Calculated properties

a free-standing (112) film of 8 cation layers cut from tetragonal (P42/nmc) ZrO2, indexed on a 3.6 × 3.6 × 5.2 Å cell, with 5 H2O taken up on each face per 37 Å² cell; r2SCAN+rVV10 (remark: not checked against measurements); energy of the crystal that it was cut from relative to the bulk monoclinic (P21/c) phase 60.9 meV per cation
a free-standing (201) film of 3 cation layers cut from antipolar orthorhombic (Pbca) Hf0.5Zr0.5O2, indexed on a 10.0 × 5.2 × 5.1 Å cell, Hf and Zr in alternate planes, bare; one-shot HSE06 on r2SCAN+rVV10 orbitals and geometries (remark: not checked against measurements); energy of the crystal that it was cut from relative to the bulk monoclinic (P21/c) phase 54.8 meV per cation
a free-standing (001) film of 2 cation layers cut from polar orthorhombic (Pca21) HfO2, polar axis c, with 2 H2O taken up on each face per 26 Å² cell, faces named by its polarization as cut; r2SCAN+rVV10 (remark: not checked against measurements); energy of the crystal that it was cut from relative to the bulk monoclinic (P21/c) phase 44.8 meV per cation